Calculated properties

When LaThTe₂Cl₃ in Cmcm is calculated with r2SCAN+rVV10, the enthalpy of formation is -2.23 eV/atom.
We ran r2SCAN meta-GGA on LuOBr (lutetium oxide bromide) in R3̄m and found that its enthalpy of formation is -3.15 eV/atom.
We ran HSEsol on NaYSn₂Se₄ in C2/m and found that its enthalpy of formation is -1.15 eV/atom.
When La₃Lu₅O₁₂ in Pm is calculated with GGA-PBE, the enthalpy of formation is -3.44 eV/atom.
We ran r2SCAN meta-GGA on Sr₂InTaO₆ in R3̄ and found that its enthalpy of formation is -2.97 eV/atom.
We ran r2SCAN meta-GGA on Na₄Mn₂O₅ in Fddd and found that its enthalpy of formation is -1.91 eV/atom.
We ran r2SCAN+rVV10 on Sc₃SeBr₇ in P3m1 and found that its enthalpy of formation is -1.94 eV/atom.
When Ba2CaUO6 in Fm-3m is calculated with r2SCAN+U, the enthalpy of formation is -3.46 eV/atom. Experiment gives Ba2CaUO6 (perovskite type) a formation enthalpy of -3295.8 kJ/mol (298.15 K, solution calorimetry).
We ran r2SCAN+rVV10 on ThHfSe4 in P2/c and found that its enthalpy of formation is -1.68 eV/atom.
We ran r2SCAN meta-GGA on Sc₃Co₂NiC₃ in Cccm (NSP calculation) and found that its enthalpy of formation is -0.38 eV/atom.
We ran r2SCAN meta-GGA on Na₄Mn₄P₃N in C2/m and found that its enthalpy of formation is -0.60 eV/atom.
When V2O3F in Amm2 is calculated with r2SCAN+U, the enthalpy of formation is -2.66 eV/atom.
When LuAgOSe in P4/nmm is calculated with r2SCAN+D4, the enthalpy of formation is -2.11 eV/atom.
When BaH₂BO₃(OH) in P2₁ is calculated with r2SCAN+rVV10, the enthalpy of formation is -2.06 eV/atom.
We ran r2SCAN+U on Cs3Co2O5 in Pm and found that its enthalpy of formation is -1.37 eV/atom.
We ran r2SCAN meta-GGA on LiMg2NCl2 in P-3m1 and found that its enthalpy of formation is -1.59 eV/atom.
When SnBr2 in C2221 is calculated with r2SCAN+rVV10, the enthalpy of formation is -0.79 eV/atom. Experimentally, SnBr2 (Pnma) has a formation enthalpy of -63.6 kcal/mol (single crystal, 298 K).
When NbVF6 in R-3 is calculated with r2SCAN+U, the enthalpy of formation is -3.07 eV/atom.
When V₂CrP₃ in P6₃22 is calculated with GGA-PBEsol, the enthalpy of formation is -0.82 eV/atom.
We ran r2SCAN meta-GGA on Na₂MnNiH₆ in P4/mbm and found that its enthalpy of formation is -0.18 eV/atom.
We ran GGA-PBE on TiMo₄B₁₅ in R3m and found that its enthalpy of formation is -0.37 eV/atom.
When CsRbS₃ in Cmc2₁ is calculated with r2SCAN+rVV10, the enthalpy of formation is -1.01 eV/atom.
When K₂Mn₂V₉O₁₇ in P1 is calculated with r2SCAN+U, the enthalpy of formation is -2.38 eV/atom.
When MgAsP in Pna2₁ is calculated with r2SCAN meta-GGA, the enthalpy of formation is -0.41 eV/atom.